DFT results

1. SiO2-covered Si3N4, added Si atom (bonded to 4 N at 1.71 to 1.80 Å; 6.8 Å into the amorphous Si3N4 from the interface) at interstitial Si (charge +2; 6.8 Å into the amorphous Si3N4 from the interface) in a stack: PBEsol ΔSCF on HSE06 geometries (remark: atoms' shifts narrowly missed their lab check; one small model of the interface; includes a wider rearrangement of the stack; a bond of the stack has broken; the frozen core made Si's shifts 12% too large in test molecules) final-state shift ΔEFS(Si 2p) vs. the mean line inside a-Si3N4 without the defect -0.02 eV